First-principles data

Crystal  Space group  Theory  Result
Cs2AgPdF6  Fm-3m  DFT (r2SCAN)  interband ε2 (3 eV) 1.2; interband ε2 (5 eV) 0.60
TaNb2VN  P4/mmm, no. 123  DFT (r2SCAN)  interband ε2 (3 eV) 17; interband ε2 (5 eV) 11
La3Pt7Au2  R-3m, no. 166  DFT (r2SCAN)  interband ε2 (0.5 eV) 78; interband ε2 (0.75 eV) 61; interband ε2 (1 eV) 47; interband ε2 (1.25 eV) 27; interband ε2 (1.5 eV) 27; interband ε2 (2 eV) 23
RhPt2Al3  P4/mmm, no. 123  DFT (r2SCAN)  interband ε2 (0.5 eV) 99; interband ε2 (0.75 eV) 46; interband ε2 (1 eV) 17; interband ε2 (1.25 eV) 10; interband ε2 (1.5 eV) 8.3; interband ε2 (2 eV) 7.1
Pd8Au2B  Imm2, no. 44  DFT (r2SCAN)  interband ε2 (3 eV) 12; interband ε2 (5 eV) 5.2
IrCuZn  P3m1  DFT (r2SCAN)  interband ε2 (3 eV) 14; interband ε2 (5 eV) 6.8
LaAg2GaGe  P4/nmm, no. 129  DFT (r2SCAN)  interband ε2 (0.5 eV) 71; interband ε2 (0.75 eV) 42; interband ε2 (1 eV) 22; interband ε2 (1.25 eV) 19; interband ε2 (1.5 eV) 16; interband ε2 (2 eV) 14
La3Pt4Ga4  Immm, no. 71  DFT (r2SCAN)  interband ε2 (0.5 eV) 67; interband ε2 (0.75 eV) 42; interband ε2 (1 eV) 31; interband ε2 (1.25 eV) 25; interband ε2 (1.5 eV) 27; interband ε2 (2 eV) 15
Sc2PtAl  P4/mmm, no. 123  DFT (r2SCAN)  interband ε2 (3 eV) 11; interband ε2 (5 eV) 13
PtAgAuZn  P4mm, no. 99  DFT (r2SCAN)  interband ε2 (0.5 eV) 39; interband ε2 (0.75 eV) 31; interband ε2 (1 eV) 27; interband ε2 (1.25 eV) 26; interband ε2 (1.5 eV) 20; interband ε2 (2 eV) 11
TaNb6Mo5  Cmmm, no. 65  DFT (r2SCAN)  interband ε2 (3 eV) 21; interband ε2 (5 eV) 21
BaPd4Ag8  I4/mmm, no. 139  DFT (r2SCAN)  interband ε2 (0.5 eV) 40; interband ε2 (0.75 eV) 49; interband ε2 (1 eV) 43; interband ε2 (1.25 eV) 22; interband ε2 (1.5 eV) 14; interband ε2 (2 eV) 11
Ca5Au6In  Immm  DFT (r2SCAN)  interband ε2 (3 eV) 6.3; interband ε2 (5 eV) 4.5
Ni2MnGe  Cmcm  DFT (r2SCAN)  interband ε2 (0.5 eV) 28; interband ε2 (0.75 eV) 29; interband ε2 (1 eV) 32; interband ε2 (1.25 eV) 26; interband ε2 (1.5 eV) 24; interband ε2 (2 eV) 19
Zr4AgSi4  C2/m  DFT (r2SCAN)  interband ε2 (0.5 eV) 27; interband ε2 (0.75 eV) 33; interband ε2 (1 eV) 34; interband ε2 (1.25 eV) 30; interband ε2 (1.5 eV) 25; interband ε2 (2 eV) 18
SrIr3Ga4  P4/mmm, no. 123  DFT (r2SCAN)  interband ε2 (0.5 eV) 79; interband ε2 (0.75 eV) 47; interband ε2 (1 eV) 33; interband ε2 (1.25 eV) 22; interband ε2 (1.5 eV) 22; interband ε2 (2 eV) 19
Cu2Au2Sb  P4/mbm  DFT (r2SCAN)  interband ε2 (3 eV) 12; interband ε2 (5 eV) 6.1
CeSmN2  R-3m, no. 166  DFT (r2SCAN)  interband ε2 (0.5 eV) 44; interband ε2 (0.75 eV) 11; interband ε2 (1 eV) 4.8; interband ε2 (1.25 eV) 4.8; interband ε2 (1.5 eV) 4.7; interband ε2 (2 eV) 8.3
ScHfAu2  P4/mmm, no. 123  DFT (r2SCAN)  interband ε2 (3 eV) 7.0; interband ε2 (5 eV) 8.3
La2Pd4GaGe3  P-4m2, no. 115  DFT (r2SCAN)  interband ε2 (3 eV) 6.9; interband ε2 (5 eV) 7.8
LaY2Sb3  Immm  r2SCAN+rVV10  interband ε2 (0.5 eV) 1.1; interband ε2 (0.75 eV) 4.4; interband ε2 (1 eV) 12; interband ε2 (1.25 eV) 15; interband ε2 (1.5 eV) 12; interband ε2 (2 eV) 11
TiV2Mo  P4/mmm, no. 123  DFT (r2SCAN)  interband ε2 (0.5 eV) 100; interband ε2 (0.75 eV) 59; interband ε2 (1 eV) 39; interband ε2 (1.25 eV) 31; interband ε2 (1.5 eV) 29; interband ε2 (2 eV) 25
ordered Mg0.25Zn0.75Cu  P4/mmm, no. 123  DFT (r2SCAN)  interband ε2 (0.5 eV) 29; interband ε2 (0.75 eV) 11; interband ε2 (1 eV) 5.2; interband ε2 (1.25 eV) 2.4; interband ε2 (1.5 eV) 1.4; interband ε2 (2 eV) 1.4
CaY5Te6  C2/m  r2SCAN+rVV10  interband ε2 (3 eV) 1.6; interband ε2 (5 eV) 8.6
Sr2ZnIn2  C2/m, no. 12  DFT (r2SCAN)  interband ε2 (0.5 eV) 38; interband ε2 (0.75 eV) 25; interband ε2 (1 eV) 23; interband ε2 (1.25 eV) 22; interband ε2 (1.5 eV) 25; interband ε2 (2 eV) 15
ScTiZn2  P4/mmm, no. 123  DFT (r2SCAN)  interband ε2 (0.5 eV) 18; interband ε2 (0.75 eV) 16; interband ε2 (1 eV) 19; interband ε2 (1.25 eV) 28; interband ε2 (1.5 eV) 21; interband ε2 (2 eV) 20
MgTa2Ru5B2  P4/mbm  DFT (r2SCAN)  interband ε2 (0.5 eV) 42; interband ε2 (0.75 eV) 27; interband ε2 (1 eV) 25; interband ε2 (1.25 eV) 21; interband ε2 (1.5 eV) 17; interband ε2 (2 eV) 23
LaYRu2Si2  P4mm  DFT (r2SCAN)  interband ε2 (0.5 eV) 47; interband ε2 (0.75 eV) 25; interband ε2 (1 eV) 21; interband ε2 (1.25 eV) 21; interband ε2 (1.5 eV) 16; interband ε2 (2 eV) 16
MnRh2O6  P4_2/mnm, no. 136  r2SCAN+U  interband ε2 (3 eV) 7.6; interband ε2 (5 eV) 9.1
ZrRhPdIn  F-43m, no. 216  DFT (r2SCAN)  interband ε2 (3 eV) 17; interband ε2 (5 eV) 8.8
Au4Sb2Te3  C2/m  r2SCAN+rVV10  interband ε2 (3 eV) 8.1; interband ε2 (5 eV) 3.7
Ni3Ge2  Cmcm  DFT (r2SCAN)  interband ε2 (0.5 eV) 24; interband ε2 (0.75 eV) 26; interband ε2 (1 eV) 24; interband ε2 (1.25 eV) 21; interband ε2 (1.5 eV) 22; interband ε2 (2 eV) 19